Computed values

With HSE06, we obtain for orthorhombic FePtPdCu [F222, no. 22] a density of states within about 0.4 eV of the Fermi level of 0.287 states/eV per atom, a spin polarisation near the Fermi level of -39.11 % and a largest spin moment on one atom of 3.760 μB.
Calculations on monoclinic Al3GaN2PAs [Cm, no. 8] with PBEsol yield a density of states within about 0.4 eV of the Fermi level of 0.161 states/eV per atom, a highest zone-centre vibration of the computed cell of 561.5 cm⁻¹ and an energy of mixing from Ga4N2PAs and Al4N2PAs in the I-42m structure of -3.305 meV/atom.
With r2SCAN, we obtain for rhombohedral ordered Sr1.75Ca0.25N [R3m, no. 160] a density of states within about 0.4 eV of the Fermi level of 0.287 states/eV per atom.
With HSE06, we obtain for tetragonal Ti3Nb3C4N2 [P4mm, no. 99] a density of states within about 0.4 eV of the Fermi level of 0.290 states/eV per atom.